First-principles data

Task: estimate the r2SCAN result for cubic V7Rh (Im-3m, no. 229).
Answer: density of electronic states g(E) within roughly 0.4 eV on either side of the Fermi level 1.202 states/eV per atom